First-principles data

[rev-vdW-DF2] Pt(CH3)3 adsorbed on Si-terminated PtSi(011) (axes b < a < c) (remark: some starts fell apart, so it may be short-lived): shortest Pt-Si distance (adsorbate Pt, surface Si) = 2.38 angstrom, d_min(Pt_ads-Pt_surf) = 2.90 angstrom, maximum Pt–C bond distance in the adsorbate = 2.18 angstrom